compound  space group  system  method  remark  result
otherwise hydrogen-covered (110) surface of silicon  -  reaction SnH3* + H* → SnH2* + H2(g) (elimination from an adsorbed fragment; the group's H leaves with the other site's H) at two bonded surface atoms (Ge-SnH3 and Ge-H), 1.25 nm² surface cell  r2SCAN+rVV10  -  H···H distance at the TS (bond formation) 0.82 Å; TS bond length of the scissile Sn-H bond 2.26 Å; TS bond length of the scissile Ge-H bond 2.19 Å
theta-TaN  P-6m2  vanadium (V, which isn't a vacancy) on Ta's site next to a vacancy of Ta, in the lowest form on its migration path  RPBE  not checked against measurements  P_min, lowest principal value of the elastic dipole tensor Pij (P > 0 for expansion) -29.4 eV; middle principal value of the elastic dipole tensor Pij (positive = expands the crystal) -8.9 eV; largest eigenvalue of the defect force-dipole tensor (positive when the defect expands the lattice) -6.1 eV
4H-SiC  -  substitutional chlorine on the carbon site adjacent to substitutional gallium on the silicon site (ClC–GaSi), 4H polytype, charge -1, spin 1/2, on the hexagonal site of C and the hexagonal site of Si, about C1 symmetry, nucleus: C with 4 Si at 1.84 to 1.89 Å, 1.84 Å from the atom with the most spin  PBEsol on HSE06 geometries  -  A_iso(¹³C) 15.4 MHz; dipolar ¹³C hyperfine coupling constant T (A∥ = a_iso + 2T) 2.56 MHz; integrated spin magnetization in the atom's Voronoi volume 0.031 electrons
amorphous oxide with a metal composition of In:Ga:Zn = 2:1:3  -  O atom (bonded to 4 In at 2.15 to 2.28 Å), quenched, defect-free, sample ID 3  r2SCAN with semicore states  such values missed their lab check; a learned potential made the glass  ¹⁷O quadrupole coupling constant (C_Q) 0.92 MHz
Sc at the Σ = 9 (221)[1-10] symmetric tilt grain boundary in bcc Mo  -  1.12 solute atoms/nm²  RPBE  the same calculation in r2SCAN missed its lab check  strongest-binding-site segregation energy, relative to the most stable site in bulk Mo (negative if bound) -1.25 eV
C substituting for Si at the coincidence interface of Si-terminated NiSi2(111) with Ta-terminated WC-type TaN(0001)  -  one solute atom per 0.88 nm², matched at 7:12 surface cells, rotated by 10.9°, TaN strained by -1% and -1%  DFT (PBEsol)  the same calculation in r2SCAN missed its lab check; an idealized interface, with no sites tried inside the TaN; the conductor would break within itself first  Rice-Wang change in work of separation per solute atom, solute on the NiSi2 fracture surface (negative if embrittling) 1.83 eV
amorphous Al2O3 sandwiched between Mo(110) electrodes with 6.2 additional O atoms/nm²  -  O atom (bonded to 3 Al at 1.74 to 1.93 Å; 2.8 Å from the defect's centre; 3.1 Å into the amorphous Al2O3 from the electrode's outer plane) at H on O's site (1.0 Å outside the electrode's outer plane) in a stack  r2SCAN ΔSCF  atoms' shifts narrowly missed their lab check; one small model of the interface; the stack has a lower, rebuilt form; the oxide's binding energies are probably too high  Fermi-level-referenced O 1s binding energy (calibrated with one measured line) 531.39 eV
sublimation 1/2 Mg2(hmds)2(C7H12N3)2(s) → MgC13H30N4Si2(g) (C7H12N3 has SMILES C1CN=C2[N-]CCCN2C1)  -  molecular crystal, space group Pbca, 4 formula units per primitive cell, an ordered model of a disordered crystal  r2SCAN-D4//rev-vdW-DF2  the same calculation in rev-vdW-DF2 missed its lab check on differences between like compounds  sublimation energy at 0 K without ZPE 191.8 kJ mol⁻¹; subl. enthalpy (298 K, ΔE_static − 2RT approximation) 186.8 kJ mol⁻¹
amorphous indium zinc oxide with an atomic In:Zn ratio of 1:1  -  O atom (neighbours Zn at 1.99 Å (which has 4 O), Zn at 2.05 Å (4 O), Zn at 2.06 Å (4 O), In at 2.26 Å (5 O)), quenched structure 6, no defects, broadening of 1 eV, energy axis shifted so the ZnO peak matches experiment  LAK with a full core hole on r2SCAN geometries  not checked against measurements; a learned potential made the glass  O K-edge absorption intensity at the top of peak 1 of 3 (as a cross section) 1.10 Mb; maximum cross-section σ_max of O K-edge absorption peak 2 of 3 0.73 Mb; O K-edge NEXAFS cross section at the 3rd of 3 maxima 0.59 Mb
B1 MgO  -  substitutional carbon on the oxygen site (CO), N↑ − N↓ equivalent to 3 μB at q = +1 and 2 μB at q = 0  r2SCAN meta-GGA  such energies were too low in their lab check  vertical photoluminescence energy for electron capture at charge +1 2.71 eV; vertical photoionisation energy for electron release from charge state 0 4.95 eV; vertical emission energy for radiative hole capture at charge state 0 0.74 eV; vertical optical ionization energy, hole to the valence band, initial charge state +1 2.98 eV
tetragonal SrTiO3  I4/mcm  substitutional cadmium on the titanium site (CdTi), charge -1, spin 1/2, about C1 symmetry, nucleus: O with 2 Ti at 1.89 to 2.06 Å and 2 Sr at 2.72 to 2.74 Å, 2.69 Å from the atom with the most spin  DD-PBE0 on HSE06 geometries  this charge is never the stable one; some of the distortion may be the host's own; the sign means little, as η is near 1  oxygen-17 quadrupole coupling constant (QCC) 1.10 MHz
Hf(NEtMe)4 adsorbed on bare Ti(0001)  -  coverage 0.64 × 10¹⁴ cm⁻², molecular state  rev-vdW-DF2  the same calculation in r2SCAN+rVV10 missed its lab check; at best metastable, as a reacted form is lower in r2SCAN+rVV10  adsorption energy, defined as E(adsorbate/surface) − E(surface) − E(free adsorbate) -3.16 eV
tetragonal Nb4N3  I4/mmm  chlorine trapped by the niobium vacancy, lowest-energy Nb site, Cl coordinated by 5 Nb and 8 N  r2SCAN meta-GGA  -  minimum Cl-Nb distance 2.52 Å; minimum Cl-N distance 2.91 Å; d(Cl–V_Nb) with the vacancy at the nearest ideal Nb site 1.71 Å
amorphous indium gallium oxide with an atomic In:Ga ratio of 1:2  -  O atom (bonded to 1 In and 2 Ga at 1.87 to 2.13 Å), quenched, defect-free, sample ID 5  LAK on r2SCAN geometries  such values missed their lab check; a learned potential made the glass  ¹⁷O quadrupole coupling constant (C_Q) 4.82 MHz
cubic BeSe  F-43m  cleavage along the (100) plane, cleaved between atomic layers 1.29 Å apart, one surface Se-terminated and the other Be-terminated  r2SCAN+rVV10 on r2SCAN geometries  not checked against measurements  ideal cleavage strength (rigid separation, estimated at the opening where the r2SCAN stress peaks) 33.6 GPa
amorphous indium gallium oxide with an atomic In:Ga ratio of 2:1  -  O atom (bonded to 3 In and 1 Ga at 2.03 to 2.65 Å), quenched, defect-free, sample ID 3  LAK on r2SCAN geometries  such values missed their lab check; a learned potential made the glass  ¹⁷O quadrupole coupling constant (C_Q) 3.90 MHz